Calculated properties

Crystal; Space group; System; Method; Remark; Result
O-site N with added F close to the a-SiO₂/a-InGaZnO₄ interface; -; depth in a-InGaZnO₄ = 1.3 Å, relative to interface 1; TASK; "one site in one model; a metastable level in HSE06; includes a wider rearrangement of the stack; an unsure charge correction; its depth differs with its charge; the same calculation in HSE06 missed its lab check"; "transition level above valence band of amorphous InGaZnO4 (+6/+5) 1.26 eV; transition level above valence band of amorphous InGaZnO4 (+4/+3) 1.32 eV"
amorphous indium gallium zinc oxide with an atomic ratio of In:Ga:Zn = 1:3:6; -; O atom (bonded to 1 In and 2 Ga at 1.83 to 2.10 Å), melt-quench model no. 5, without defects; LAK on r²SCAN geometries; "such values missed their lab check; a learned potential made the glass"; quadrupole coupling C_Q of ¹⁷O 4.73 MHz
a-In-Zn-O (cation ratio In:Zn = 1:1); -; "O atom (bonded to 3 In and 1 Zn; 2.98 Å from the defect) at interstitial H (charge +1; as a hydroxyl; nearest metals Zn at 2.2 Å, In at 2.6 Å, In at 2.7 Å, In at 2.7 Å and In at 2.9 Å)"; HSE06 on r²SCAN geometries; "such values missed their lab check; a learned potential made the glass"; quadrupole coupling C_Q of ¹⁷O 3.66 MHz
α-cristobalite SiO2(101) with 4.9 single silanols per nm²; -; "band of the Si-O stretch of OH bonded to Si (mixed with the motion of the slab's own bonds; the higher in wavenumber of 2 such; 2 modes per cell) at the reacting site before the step O-HfCl3* + glycol → O-HfCl2(OCH2CH2OH)* + HCl (earlier: HfCl4 binds at O-H and loses Cl as HCl), 1.6 nm² cell"; r²SCAN+rVV10; not checked against measurements; infrared intensity (per cell, field normal to the surface) 22 km/mol
monoclinic HfO2; P21/c; Fe on Hf's site; hybrid DFT (HSE06); "less sure for a partly filled d or f shell; the host's gap may be too narrow; this method missed its lab check"; "transition level above valence band (-1/-2) 3.53 eV; transition level below conduction band (-1/-2) 2.19 eV"
pristine NiAl(110); -; ordered monolayer of the sulfonic acid C18H38O3S (R-SO3H → RSO3* + ½ H2, R = octadecyl); BEEF-vdW on rev-vdW-DF2 geometries; this kind of calculation missed its lab check; packing density with the lowest energy per molecule (out of 3.46 and 4.33) 4.33 molecules/nm²
wet-etch step in which HF in water breaks the In-P bond of the InP cluster model In(OH)₂(H₂O)-PH₂; -; microsolvated by 6 extra waters, 1 mol/L etchant, metal binds the entering ligand first; r²SCAN-D4/SMD//B3LYP-D4; "this method missed its lab check; includes the metal's uptake of water; the metal may hold too few waters"; "Gibbs energy of the reactant complex relative to the separated reactants (25 °C) -44.0 kJ/mol; Gibbs energy of the first transition state relative to the separated reactants (H transfer, 25 °C) 20.4 kJ/mol; Gibbs energy of the first intermediate relative to the separated reactants (with the bond whole and no new group other than water on the metal, 25 °C) -13.3 kJ/mol; Gibbs energy of the second transition state relative to the separated reactants (In-F forms and In-O breaks, 25 °C) 11.2 kJ/mol; Gibbs energy of the second intermediate relative to the separated reactants (with the bond whole and a new group other than water on the metal, 25 °C) -25.0 kJ/mol; Gibbs energy of the product complex relative to the separated reactants (25 °C) -23.4 kJ/mol"
SiH₂I₂* → SiHI₂* + H* on F-precovered, Si-terminated tetragonal WSi₂(112) (14.5 F/nm²); -; slab area 1.24 × 10⁻¹⁴ cm² per cell; harmonic transition-state theory on r²SCAN+rVV10//rev-vdW-DF2; "the same calculation in rev-vdW-DF2 missed its lab check on clean surfaces' barriers; the layer has a lower arrangement that the search missed; the surface itself rearranges; counts from the reactant's rearranged layer; may include a further rebuilding of the surface; only an estimate, as no saddle converged"; log10 of the reaction probability per collision from the gas (300 °C, if the layer doesn't block it) -13.8